NiH6C4O6 (space group P21/c) by derived from the RPA on the spins' coupling (on r2SCAN+U's orbitals) -> E_FM − E_AFM for the lowest antiparallel configuration (RPA) 8 meV per magnetic atom
La2Cu(SeO3)4 (space group P21/c) by derived from the RPA on the spins' coupling (on r2SCAN+U's orbitals) (remark: too small to rank the orders) -> E_FM − E_AFM for the lowest antiparallel configuration (RPA) 0.0 meV per magnetic atom
LiMn4O8 (space group Cm) by derived from the RPA on the spins' coupling (on r2SCAN+U's orbitals) -> E_FM − E_AFM for the lowest antiparallel configuration (RPA) 23 meV per magnetic atom
(H3O)FeO(AsF6)2 (space group Pnma) by derived from the RPA on the spins' coupling (on r2SCAN+U's orbitals) -> E_FM − E_AFM for the lowest antiparallel configuration (RPA) 229 meV per magnetic atom
KFeO2 (space group Pna21) by derived from the RPA on the spins' coupling (on r2SCAN+U's orbitals) -> E_FM − E_AFM for the lowest antiparallel configuration (RPA) 318 meV per magnetic atom
Fr3NiFe2O6 (space group P-3) by derived from the RPA on the spins' coupling (on r2SCAN+U's orbitals) -> E_FM − E_AFM for the lowest antiparallel configuration (RPA) 383 meV per magnetic atom
weberite-type Ag2NiCrF7 (space group Imma) by derived from the RPA on the spins' coupling (on r2SCAN+U's orbitals) (remark: too small to rank the orders) -> E_FM − E_AFM for the lowest antiparallel configuration (RPA) 1 meV per magnetic atom
Ni14O13F2 (space group R-3m) by derived from the RPA on the spins' coupling (on r2SCAN+U's orbitals) -> E_FM − E_AFM for the lowest antiparallel configuration (RPA) 106 meV per magnetic atom